{"compound": "gas-phase reaction AlH2(MeCp) → AlH + MeCpH", "system": "MeCpH: 1-methylcyclopentadiene", "method": "ωB97M(2)//PBE0-D3(BJ)", "remark": "not checked against measurements", "molar reaction enthalpy at 298 K [kJ/mol]": 200.5}
{"compound": "vdW heterojunction of 1L PtSe2 on 1L GaSe with antiparallel AbbA-BaC stacking order", "system": "bottom-up stacking notation, uppercase anions, strained into a commensurate 1×1 cell", "method": "rev-vdW-DF2 with spin-orbit coupling", "remark": "not checked against measurements", "valence band edge Ev relative to the upper vacuum level (at fractional position 0.25 along the line from Γ to K) [eV]": -5.584, "VBM weight on layer 1 from the bottom [%]": 33, "VBM weight on layer 2 from the bottom [%]": 67, "CB minimum w.r.t. the vacuum above the top surface (k at 0.48 of Γ→M) [eV]": -4.560, "proportion of the conduction-band-edge state localised in layer 1 from the bottom [%]": 6, "proportion of the conduction-band-edge state localised in layer 2 from the bottom [%]": 94}
{"compound": "HfO2:(In,Nb) in the polar Pca2₁ phase, on 6.25% and 6.25% of cation sites respectively", "system": "0 GPa, Hf28In2Nb2O64 quasirandom supercell, single configuration", "method": "r²SCAN", "⟨ε^S⟩, static relative permittivity": 22.6, "low-frequency dielectric constant along [100], the long axis, at constant strain": 19.9, "b-axis static k value at fixed strain": 24.8, "low-frequency dielectric constant along [001], the polar axis, at constant strain": 23.2}
{"compound": "β-Si3N4(0001) with 6.0 NH2 and 6.0 NH per nm²", "system": "reaction Mo(CO)6 → Mo(CO)5* + CO (neutral ligand's displacement), 1.50 nm² cell", "method": "r²SCAN+rVV10", "change in activation energy on including ZPE, with the adsorbed state as the initial state [eV]": -0.03, "ZPE correction to the transition state energy, referenced to the separated reactants [eV]": -0.01, "ZPE contribution to the adsorption energy of the precursor state before reaction [eV]": 0.01, "ZPE contribution to the overall reaction energy, with reactants and products both at infinite separation [eV]": -0.03}
{"compound": "isolated neutral Sn–Re atom pair", "system": "lowest electronic state found, relative to the separated-atom limit", "method": "scalar-relativistic r²SCAN", "remark": "not checked against measurements; lacks spin-orbit coupling, which matters here", "potential energy of interaction with the atoms 1.8 Å apart [eV]": 7.681, "potential energy of interaction with the atoms 2 Å apart [eV]": 0.981, "potential energy of interaction with the atoms 2.2 Å apart [eV]": -1.763, "potential energy of interaction with the atoms 2.4 Å apart [eV]": -2.641}
{"compound": "the reaction AlH(Me-amd)* → AlH* + Me-amd* on Al/Ir-terminated IrAl(110)", "system": "Me-amd: N,N'-dimethylacetamidinate", "method": "r²SCAN+rVV10//rev-vdW-DF2", "remark": "this method puts whole depositions too far uphill; a bond is so stretched that an adsorbate may be little more than its pieces", "ΔE of reaction with adsorbates at infinite separation [eV]": 1.06}
{"compound": "unsupported 8-cation-layer Hf0.5Zr0.5O2 (011) slab cleaved from the monoclinic P21/c phase", "system": "clean slab, biaxial strain ε = +3%, Hf planes alternating with Zr planes", "method": "HSE06 on r²SCAN+rVV10 geometries", "remark": "not checked against measurements", "surface formation energy (mean of both faces, relative to the equally strained crystal) [J m-2]": 1.4, "E − E_bulk(monoclinic P21/c, unstrained) [meV per cation]": 489.3, "energy of the equally strained parent crystal relative to the unstrained bulk monoclinic (P21/c) phase [meV per cation]": 52.0, "magnitude of the vacuum potential step across the slab [eV]": 0.06}
{"compound": "an interstitial N2 molecule in amorphous InGaZnO4 (cooled at 270 K/ps)", "system": "at a site beside a void where it rests at charge 0 as an N2 molecule, with N bonded to no metal, and N bonded to no metal, Fermi level at the conduction band minimum, against N2 gas", "method": "HSE06 (relaxed in HSE06)", "remark": "a learned potential made the glass; not checked against measurements; without dispersion; one site in one model", "formation energy in charge state 0 [eV]": 0.24}
{"compound": "CHCO* fragmentation step giving CH* + CO* on an Mo(110) slab", "method": "harmonic transition-state theory on RPBE//rev-vdW-DF2", "base-10 logarithm of the forward reaction rate constant in s⁻¹ at 200 °C": 5.8, "base-10 logarithm of the forward reaction rate constant in s⁻¹ at 300 °C": 7.1, "base-10 logarithm of the forward reaction rate constant in s⁻¹ at 400 °C": 8.1, "log10 of the backward rate constant in site⁻¹ s⁻¹ at 300 °C and unit coverages": 3.2}
{"compound": "isolated neutral C–In atom pair", "system": "spin treatment: unrestricted, state: lowest found", "method": "scalar-relativistic r²SCAN", "number of excess majority-spin electrons at a distance of 0.15 Å": 1, "number of excess majority-spin electrons at a distance of 0.2 Å": 1, "number of excess majority-spin electrons at a distance of 0.25 Å": 1, "number of excess majority-spin electrons at a distance of 0.3 Å": 1, "number of excess majority-spin electrons at a distance of 0.35 Å": 1, "number of excess majority-spin electrons at a distance of 0.4 Å": 1}
{"compound": "gas-phase reaction e + ZnHF → ZnF + H⁺ + 2e", "method": "ωB97M-V//ωB97X-D3(BJ)", "remark": "not checked against measurements", "thermochemical threshold at 0 K [eV]": 16.94}
{"compound": "cubic Y2O3", "system": "F_O–N_O complex, energetically preferred configuration in each charge state", "method": "HSE06", "remark": "the pair may not be bound; the supercell may bias an open shell's anisotropy; not checked against measurements", "defect level E(+3/+1) − Ev, hydrostatic strain with ΔV/V₀ = -1.5% [eV]": 1.480, "defect level E(+3/+1) − Ev, hydrostatic strain with ΔV/V₀ = +1.5% [eV]": 1.535, "charge transition level ε(+3/+1) relative to the VBM at -2% biaxial strain in the (001) plane, most favorable defect orientation [eV]": 1.528, "charge transition level ε(+3/+1) relative to the VBM at +2% biaxial strain in the (001) plane, most favorable defect orientation [eV]": 1.530, "CTL (+3/+1) from the valence band edge at -1% strain, [110] uniaxial loading, most favourable orientation [eV]": 1.523, "CTL (+3/+1) from the valence band edge at +1% strain, [110] uniaxial loading, most favourable orientation [eV]": 1.513}
{"compound": "(0001) face of ruthenium with 25% of its hcp hollows filled by oxygen in a 2×2 superstructure", "system": "C atom (bonded to 3 H and C; one of 2 alike) of intact adsorbed acetone, at a coverage of 0.99/nm²", "method": "r²SCAN on r²SCAN+rVV10 geometries", "net Bader charge of the carbon atom in the ground state [e]": -0.07, "Bader atomic charge q(C) in the core-hole final state, hole charge counted [e]": -1.14, "increase in the adsorbate's Bader electron population with the core hole (an overestimate of the charge transfer)": 0.51, "range of initial-state C 1s core-level shifts among like atoms (max − min) [eV]": 0.19}
{"compound": "Si–N bond cleavage by aqueous NH2O⁻ in the silicon nitride cluster model Si(NH2)2(OH)-NHSiH3", "system": "3 additional explicit water molecules, 1 M etchant, associative mechanism", "method": "r²SCAN-D4/SMD//B3LYP-D4", "remark": "this method missed its lab check; the change with temperature is unreliable; ωB97M-V's Si-N barriers are far below those from measured etch rates", "per-bond log10 TST rate (rate in s⁻¹) for 1 M etchant at T = 80 °C": 4.0}
{"compound": "aqueous scission of the indium–oxygen bond in In(OH)2(H2O)-OIn(OH)2(H2O) (a molecular model for In2O3) by HF in the presence of H3O⁺", "system": "extra explicit H2O: 3, etchant: 1 mol/L, preassociated, pathway: metal binds incoming ligand first", "method": "ωB97M-V/C-PCM//B3LYP-D4", "remark": "this method missed its lab check; includes the metal's uptake of water; the metal may hold too few waters; forms with a further bridge, which can be much lower, were left out", "ΔG of the reactant complex vs. separated reactants (25 °C) [kJ/mol]": -154.3, "Gibbs free energy of the first transition state (In-F bond formation) relative to the separated reactants at 25 °C [kJ/mol]": -103.6, "free energy at 25 °C of the intermediate with the bond unbroken and a new non-aqua ligand on the metal centre, relative to the isolated reactants [kJ/mol]": -148.8, "free-energy change from the separated reactants to the second transition state (In–O bond scission accompanied by hydrogen transfer) at 25 °C [kJ/mol]": -84.2, "free energy of the product complex with respect to the isolated reactants at 25 °C [kJ/mol]": -93.2}
{"compound": "amorphous Ga2O3 containing an O_i defect", "system": "at the position where it settles into a peroxide moiety at charge 0, one O bridging Ga atoms at 1.88 and 2.08 Å, the other bridging Ga atoms at 1.88 and 2.01 Å", "method": "HISS", "remark": "a learned potential made the glass; not checked against measurements, and a related check on crystals missed; a single hole may be bound too weakly; one site in one model; a lower form of another sort isn't counted", "transition level ε(-/0) measured down from the CBM [eV]": 1.91, "transition level ε(2-/-) measured down from the CBM [eV]": 2.82, "acceptor ionization energy (-/0) [eV]": 2.81, "transition level ε(2-/-) measured from the VBM [eV]": 1.89}
{"compound": "single Cr atom on freestanding graphene containing a 21.8° tilt grain boundary composed of 5-7 rings", "method": "RPBE on r²SCAN+rVV10 geometries", "remark": "not checked against measurements", "through-plane migration barrier across the sheet from the landing site [eV]": 4.29}
{"compound": "amorphous In-Ga-Zn oxide (In:Ga:Zn = 1:2:1)", "system": "In atom (bonded to 5 O; 3.40 Å from the defect) at an O vacancy holding two H (charge 0; as two H on metals; the missing O was bonded to 1 Ga and 3 Zn; nearest metals Zn at 1.7 Å, Zn at 1.9 Å, Zn at 1.9 Å, Ga at 2.4 Å and In at 3.5 Å)", "method": "LAK on r²SCAN geometries", "remark": "such values missed their lab check, which had only other elements; a learned potential made the glass; includes a lasting rearrangement of the glass", "C_Q(¹¹⁵In) [MHz]": 101}
{"compound": "Si32P4O74 model of phosphosilicate glass with one phosphorus atom per eight silicon atoms", "system": "one Kr atom, most stable location in one simulation box, center-to-nearest-atom distance in undisturbed glass: 3.02 Å, shortest contact: Kr···O 3.21 Å", "method": "r²SCAN+rVV10", "remark": "not checked against measurements; the glass is a bond-switching model", "solution energy (relative to the free gas, negative if bound) [eV]": -0.23, "solution-energy zero-point correction ΔE_ZPE [eV]": 0.01}
{"compound": "wurtzite AlN", "space_group": "P63mc", "system": "Si on N's site, charge +2, spin 3/2, about C3v symmetry, nucleus: N with 4 Al at 1.84 to 1.91 Å, 3.17 Å from the atom with the most spin, mean of 6 alike", "method": "HSE06", "¹⁴N Fermi contact hyperfine constant [MHz]": 3.19, "b(¹⁴N) in A∥ = a + 2b [MHz]": 1.24, "¹⁴N NQCC [MHz]": 0.22, "asymmetry parameter η": 0.75, "integrated spin magnetization in the atom's Voronoi volume [electrons]": 0.066, "atomic s spin population ρs (PAW sphere) [electrons]": 0.004}
{"compound": "isolated neutral C–Cd atom pair", "system": "lowest electronic state found, relative to the separated-atom limit", "method": "scalar-relativistic MP2", "remark": "not checked against measurements", "potential energy of interaction with the atoms 0.15 Å apart [eV]": 9486.7, "potential energy of interaction with the atoms 0.2 Å apart [eV]": 5577.9, "potential energy of interaction with the atoms 0.25 Å apart [eV]": 3498.6, "potential energy of interaction with the atoms 0.3 Å apart [eV]": 2290.2, "potential energy of interaction with the atoms 0.35 Å apart [eV]": 1565.5, "potential energy of interaction with the atoms 0.4 Å apart [eV]": 1115.3}
{"compound": "α-cristobalite SiO2(101) with 4.9 single silanols per nm², after replacing 1.2 OH per nm² by Cl", "system": "reaction OH(surface) + 1/2 Cl2(g) → Cl(surface) + 1/2 O2(g) + 1/2 H2(g), 1.63 nm² cell", "method": "rev-vdW-DF2//r²SCAN+rVV10", "remark": "not checked against measurements", "cumulative average reaction energy up to this coverage, starting from zero [eV]": 1.73}
{"compound": "first transition state in the aqueous cleavage of the Ga-O bond of [Ga(OH)3-OSi(OH)3]⁻ (a cluster model of a silicate of Ga) by HF with H3O⁺", "system": "3 further explicit waters, etchant at 1 mol/L, its parts already together, a path on which the metal first binds the new group; at this point: Ga-F forms", "method": "B3LYP-D4/C-PCM", "Ga–O_LG distance (LG: leaving group) [angstrom]": 1.835, "imaginary frequency (absolute value) [cm^-1]": 101, "incipient Ga–F bond length [angstrom]": 2.735, "∠(incoming group···central atom–leaving group) [°]": 86}
{"compound": "BaTiO3(001) thin-film capacitor (polar tetragonal P4mm phase) with Ir-terminated IrAl(001) electrodes at zero bias (short circuit)", "system": "16 cation planes thick, ending in TiO2 below and BaO above, CsCl-type IrAl strained to fit the film, abrupt single-domain model", "method": "spin-polarized r²SCAN+rVV10 on geometries relaxed without spin", "remark": "not checked against measurements; the electrode is strained by up to 6.2%", "net energy change on reversing the polarization from down to up [J m-2]": -0.53}